Computed values

IrCl on Ir(111) with 7.8 preadsorbed CO per nm² (slab area 1.03 × 10⁻¹⁴ cm² per cell) was studied in rev-vdW-DF2 (remark: the layer rearranges into a higher form than its reference, and a lower one may exist), where its shortest bond from adsorbate Ir to surface Ir equals 2.46 Å and its Ir-Cl bond length within the adsorbate equals 2.19 Å.